First-principles data

When Cu_Hf in baddeleyite-type hafnia (charge -2, 1 unpaired electron, off-site Cu, no free-carrier scattering, 1×10²⁰ cm⁻³, direction-averaged) is calculated with r2SCAN + T-matrix and Boltzmann transport (remark: this method missed its lab check on dopants that give free carriers; leaves out scattering by the defect's spin or reorientation; the host's anharmonic force constants fit less well than usual), the lattice thermal conductivity at 300 K (with only the defect's mass change) is 12.4 W/(m K).